Q: What does LDA give for K2PbClF6 (Fm-3m)?
A: The N(E) within ~0.2 eV of EF is 0.826 states/eV per atom.

Q: What does HSE06@PBE give for SnSi₅C₆ (#5)?
A: The calculated energy band gap is 2.29 eV.

Q: What does PBEsol give for KBiZr2O6 (P4/mmm) (remark: doubtful)?
A: The harmonic average of the effective mass of holes over crystal directions is 1.733 m0.

Task: estimate the SevenNet-0 (machine-learned potential) result for Ti₆GaBSb (#174).
Answer: lowest ω_opt(Γ) (< 0 if imaginary) 102.6 cm^-1

Task: estimate the PBEsol result for Ag3Cu2Cl5 (C2/m) (-2% biaxial strain in the (010) plane) (remark: doubtful).
Answer: out-of-plane strain normal to (010) 1.333 %

Task: estimate the HSE06@PBE result for ordered InSe₀.₅S₀.₅ (#31) (biaxially strained by -0.8% in the (001) plane).
Answer: calculated smallest valence-to-conduction band gap at the same k-point 2.206 eV

Task: estimate the PBE result for TiCoAgAl (#99).
Answer: magnetization M 0.18 μ_B/atom

Q: What does PET-OMat-S (machine-learned potential) give for chalcopyrite LiInTe₂ (#122) (remark: without LO-TO splitting)?
A: The maximum zone-center phonon frequency (no LO-TO splitting) is 293 cm^-1.

Task: estimate the PBEsol result for SrBaF4 (P4/mmm).
Answer: formation energy per atom -3.91 eV atom⁻¹

Task: estimate the PET-OMat-S (machine-learned potential) result for Ag3CdNiSe4 (P-43m) (-0.5% uniaxial strain along [001]).
Answer: E_strained − E_unstrained 0.003 meV per atom and tension-positive uniaxial stress -0.026 GPa

Task: estimate the PBEsol result for HgB2CSi (Pmn21).
Answer: calculated energy band gap 0.00 eV

Q: What does CHGNet 0.3.0+D3(BJ) (machine-learned potential) give for Sr₂ZrTiO₆ (#123) (at 6 GPa)?
A: The cell volume per atom is 12.8 Å3/atom.

Q: What does PBEsol give for a two-dimensional crystal of Ge₂PBr (-1% in-plane biaxial strain)?
A: The calculated smallest valence-to-conduction band gap at the same k-point is 1.146 eV.

Q: What does PBE give for CoNiSi4 (P4/mmm) (+1.5% uniaxial strain along [001])?
A: The cell parameter a is 3.790 Å, the cell length c is 5.446 Å, the ρ is 4.880 g cm⁻³, the mean NN distance is 2.324 Å, the distance from nickel to the closest atom in its first coordination shell is 2.349 Å and the longest Ni bond length in the first coordination shell is 2.349 Å.

Task: estimate the PBEsol result for ScGa₃Al₂As₆ (#156).
Answer: lowest ω_opt(Γ) (< 0 if imaginary) 17.25 cm^-1

Q: What does PET-OMat-S+D3(BJ) (machine-learned potential) give for CsReN₂F₂ (#15) (uniaxial [100] strain of -1%)?
A: The E_strained − E_unstrained is 0.035 meV per atom and the tension-positive uniaxial stress is -0.202 GPa.

Task: estimate the r²SCAN result for Mg₇PbSe₆Te₂ (#38) (remark: doubtful: it includes the strain energy of another functional's geometry).
Answer: formation energy per atom -1.22 eV atom⁻¹

Task: estimate the EAM (force field) result for PdPt2Ni2 (Imm2).
Answer: bulk modulus K 209 GPa

Q: What does PBE give for YRu₃SnSi (#187) (biaxially strained by +1.2% in the (0001) plane)?
A: The out-of-plane strain normal to (0001) is -0.919 %.

Q: What does MACE-MPA-0 (machine-learned potential) give for TaSi₃Ge₄ (#115)?
A: The Voigt–Reuss–Hill shear modulus is 23.99 GPa, the E_VRH is 64.28 GPa, the C11 is 97.91 GPa, the C12 is 34.60 GPa, the C13 is 60.24 GPa and the C33 is 107.5 GPa.

Task: estimate the PBE result for BaHfCCl (#160).
Answer: N(E) within ~0.2 eV of EF 0.372 states/eV per atom and mean carrier speed at the Fermi energy 4.834 10⁵ m/s

Task: estimate the PBEsol result for AgBeN (P21/c).
Answer: electron band mass 0.41 m0

Task: estimate the HSEsol result for a two-dimensional crystal of GeSe.
Answer: calculated energy band gap 1.07 eV

Experimentally, WC (P-6m2) has a formation enthalpy of -38.09 kJ/mol (298 K).
Task: estimate the PBEsol result for delta-WC.
Answer: formation energy per atom -0.24 eV atom⁻¹

Q: What does PBEsol give for HfZr₂N₃ (#187)?
A: The N(E) within ~0.4 eV of EF is 0.253 states/eV per atom.

Task: estimate the LDA result for MnCoCl₂Br₂ (#12) (remark: not the ground state).
Answer: magnetization M 1.26 μ_B/atom

Task: estimate the PET-OMat-S (machine-learned potential) result for MoSi2-type Zr₂Pd (#139).
Answer: Voigt–Reuss–Hill shear modulus 41.46 GPa, E_VRH 111.2 GPa, C11 179.1 GPa, C12 92.48 GPa, C13 97.64 GPa and C33 131.5 GPa

Task: estimate the HSE06@PBE result for a sheet of SnGeS2Se2 (+1% uniaxial strain along a shortest lattice vector).
Answer: CBM depth below vacuum 5.49 eV

Q: What does PET-OMAD-S (machine-learned potential) give for ordered Hg₀.₂₅Zn₀.₇₅S (#6)?
A: The lowest ω_opt(Γ) (< 0 if imaginary) is 31.76 cm^-1.

Q: What does rev-vdW-DF2 give for AgBiPCl (#31) (uniaxial [100] strain of -1.5%)?
A: The calculated smallest valence-to-conduction band gap at the same k-point is 0.672 eV.

Q: What does PBE0 give for Ca₃PbS (#221) (at 1 GPa)?
A: The calculated smallest valence-to-conduction band gap at the same k-point is 1.036 eV.

Q: What does PBEsol give for ZrRuN₂ (#166) (remark: without LO-TO splitting)?
A: The maximum zone-center phonon frequency (no LO-TO splitting) is 601 cm^-1.